DFT results

When tetragonal NaK5O2Se in P4/mmm is calculated with r2SCAN+rVV10 shifted to the HSE06 gap, the refractive index at long wavelengths is 1.74, the electronic permittivity is 3.03, the refractive index at 589 nm is 2.02, the birefringence at long wavelengths is 0.017, the birefringence at 589 nm is 0.024 and the onset of direct absorption at 1 per μm is 2.04 eV. When BaMn3Ti18O38 in P-1 is calculated with r2SCAN+U, the gap slope with pressure is -14.9 meV/GPa, the calculated gap slope with log volume is 2.62 eV, the log moment slope with log volume is 0.18 and the hydrostatic bulk modulus is 176 GPa. We ran DFT-r2SCAN on orthorhombic AgPdY in Cmcm (remark: metallic, and in good metals electrons carry most of the heat) and found that its bulk over shear modulus is 3.44, its longitudinal sound speed is 4.03 km/s, its transverse sound speed is 1.85 km/s, its mean sound speed is 2.08 km/s, its Debye temperature is 227 K and its minimum lattice thermal conductivity is 0.58 W/(m K). We ran DFT-r2SCAN on orthorhombic CuLuBaS3 in Cmcm and found that its electron effective mass is 0.57 electron masses. We ran DFT-r2SCAN on tetragonal Sn2RhMgLa in P4/nmm and found that its elastic constant (C11) is 126 GPa, its elastic constant (C12) is 38.2 GPa, its elastic constant (C13) is 60.9 GPa, its elastic constant (C33) is 125 GPa, its elastic constant (C44) is 35.9 GPa and its elastic constant (C66) is 26.6 GPa. When monoclinic TlRbGeSe3 in C2/m is calculated with r2SCAN+rVV10, the mean Bader charge (Rb) is 0.82 e, the mean Bader charge (Tl) is 0.55 e, the mean Bader charge (Ge) is 1.01 e and the mean Bader charge (Se) is -0.80 e. We ran r2SCAN+rVV10 shifted to the HSE06 gap on C13H20Cl2N2Ru in Cc and found that its refractive index at long wavelengths is 1.77, its electronic permittivity is 3.14, its refractive index at 589 nm is 1.81, its birefringence at long wavelengths is 0.042, its birefringence at 589 nm is 0.041 and its Abbe number is 33. We ran r2SCAN shifted to the HSE06 gap on VO(AsO4) in P21/c and found that its refractive index at long wavelengths is 2.04, its electronic permittivity is 4.15, its refractive index at 589 nm is 2.11, its birefringence at long wavelengths is 0.031, its birefringence at 589 nm is 0.066 and its Abbe number is 20. When Ag2BiGeSe4 in Pmn21 is calculated with r2SCAN+rVV10, the electrons per atom (filled shells, Ag 4d) is 9.8, the band centre from the Fermi level (filled shells, Ag 4d) is -4.48 eV, the electrons per atom (filled shells, Bi 6s) is 2.0, the band centre from the Fermi level (filled shells, Bi 6s) is -11.29 eV, the electrons per atom (filled shells, Bi 6p) is 2.6 and the band centre from the Fermi level (filled shells, Bi 6p) is -3.60 eV. We ran r2SCAN+rVV10 on monoclinic UPb2Tl3Te6 in C2/m and found that its distance to the next valence band of its spin is 0.02 eV. When monoclinic EuLi2GeSeS3 in Cm is calculated with DFT-r2SCAN, the volume is 21.3 Å³ per atom. When FeCoAs in F-43m is calculated with DFT-HSE06, the calculated band gap is 0.00 eV. When triclinic C14H18F4I2N2S2 in P-1 is calculated with r2SCAN+rVV10, the distance to the next valence band is 0.05 eV. When cubic Mg3Si6As8 in P4332 is calculated with DFT-r2SCAN, the gap slope with pressure is 3.2 meV/GPa, the calculated gap slope with log volume is -0.16 eV, the calculated least direct gap slope with log volume is -0.09 eV and the hydrostatic bulk modulus is 50.6 GPa. When orthorhombic Ir2YCaGe4 in Immm is calculated with DFT-r2SCAN, the formation energy is -0.74 eV per atom. When hexagonal Ca3Mn(SO4)2(OH)6·3H2O in P63/mmc is calculated with r2SCAN+U, the bulk modulus is 57 GPa. We ran DFT-r2SCAN on orthorhombic Ru2Ge in Pnma and found that its colour CIELAB (L*) is 83, its colour CIELAB (a*) is -1, its colour CIELAB (b*) is 3 and its colour CIELAB (C*) is 3. We ran r2SCAN+rVV10 on orthorhombic UPtCsSe3 in Cmcm and found that its nearest neighbours (Pt–Se) is 2.49 Å, its nearest neighbours (U–Se) is 2.81 Å and its nearest neighbours (Cs–Se) is 3.58 Å. When monoclinic Yb4O4Se3 in C2/m is calculated with DFT-r2SCAN, the states at the Fermi level is 1.16 per eV per atom. We ran r2SCAN+rVV10 on monoclinic CsICl4 in C2/c and found that its electron density of states mass is 7.8 m_e, its effective density of conduction states at 300 K is 5.5e+20 per cm³, its distance to the next conduction band is 0.00 eV, its hole mass is 4.2 m_e, its hole density of states mass is 10 m_e and its effective density of valence states at 300 K is 8e+20 per cm³. When monoclinic LiLaSiO4 (lithium lanthanum orthosilicate) in P21/c is calculated with DFT-r2SCAN, the electron mass (along b) is 0.83 m_e, the electron mass (at 9° from the normal to the ab plane) is 0.87 m_e and the electron mass (at 9° from a) is 1.1 m_e. When Na2Pa2PuSe6 in C2/m is calculated with DFT-HSE06, the calculated least direct gap is 0.42 eV. We ran DFT-r2SCAN on tetragonal Pt9Co2Mn in P4/mmm and found that its field gradient Vzz (Mn) is -0.20 ×10²¹ V/m², its field gradient's asymmetry (Mn) is 0.00, its quadrupole coupling size (Mn) is 1.56 MHz, its highest NQR line (Mn) is 0.469 MHz, its field gradient Vzz (Co) is 0.28 ×10²¹ V/m² and its field gradient's asymmetry (Co) is 0.00. When CaMgSi in Pnma is calculated with DFT-r2SCAN, the electron mass (along c) is 0.35 m_e, the electron mass (along b) is 0.39 m_e and the electron mass (along a) is 1.6 m_e. When cubic Ni7Fe in Fm-3m is calculated with DFT-r2SCAN, the volume is 10.7 Å³ per atom. We ran DFT-r2SCAN on orthorhombic Zr2Hf in Pnma and found that its states at Fermi level with spin-orbit coupling is 0.72 per eV per atom and its cohesive energy with spin-orbit coupling is 5.72 eV/atom. We ran DFT-r2SCAN on trigonal In2Pd3IrY2 in P3m1 (remark: metallic, and in good metals electrons carry most of the heat) and found that its bulk over shear modulus is 3.11, its longitudinal sound speed is 4.18 km/s, its transverse sound speed is 1.98 km/s, its mean sound speed is 2.23 km/s, its Debye temperature is 244 K and its minimum lattice thermal conductivity is 0.61 W/(m K). When Hf3Zr3ZnBi2 in P-62m is calculated with DFT-r2SCAN, the absorption of a small sphere in water (400 to 700 nm) is 14 μm²/μm³ and the absorption of a small sphere in water (700 to 1350 nm) is 4.5 μm²/μm³. When Y5Sn2Bi2 in Cmce is calculated with r2SCAN+rVV10, the formation energy is -1.00 eV per atom. When Y2PdGe3 in Fmmm is calculated with DFT-r2SCAN, the volume is 20.6 Å³ per atom. We ran r2SCAN+rVV10 on monoclinic La4GeSb2Te in P2/m and found that its interband ε2 (3 eV) is 10 and its interband ε2 (5 eV) is 10. When monoclinic InMgKCl4 in P21/m is calculated with r2SCAN+rVV10, the nearest neighbours (Mg–Cl) is 2.31 Å, the nearest neighbours (In–Cl) is 3.10 Å and the nearest neighbours (K–Cl) is 3.11 Å.